First-principles data

amorphous oxide with a metal composition of In:Ga:Zn = 2:3:1, 24 In atoms, defect-free, melt-quenched sample 5
functional: r²SCAN
remark: not checked against measurements; a learned potential made the glass
mean initial-state 1s binding energy of the 8 In atoms bound to 5 O minus that of all In atoms: 0.06 eV
mean initial-state 1s binding energy of the 16 In atoms bound to 6 O minus that of all In atoms: -0.03 eV

amorphous In-Ga-Zn oxide (In:Ga:Zn = 1:2:1), 18 In atoms, defect-free, quenched sample 6
functional: r²SCAN
remark: not checked against measurements; a learned potential made the glass
mean initial-state 1s binding energy of the 8 In atoms bound to 5 O minus that of all In atoms: 0.13 eV
mean initial-state 1s binding energy of the 9 In atoms bound to 6 O minus that of all In atoms: -0.09 eV

amorphous In-Ga-Zn oxide (In:Ga:Zn = 1:1:4), 12 In atoms, defect-free, quenched sample 6
functional: r²SCAN
remark: not checked against measurements; a learned potential made the glass
mean initial-state 1s binding energy of the 7 In atoms bound to 5 O minus that of all In atoms: -0.07 eV
mean initial-state 1s binding energy of the 4 In atoms bound to 6 O minus that of all In atoms: 0.11 eV